First-principles data

| Compound | Symmetry | Functional | Plasma frequency of the conduction electrons [eV] |
|---|---|---|---|
| LaSc2S4 | Pnma | r2SCAN, from the optical spectrum | 2.04 |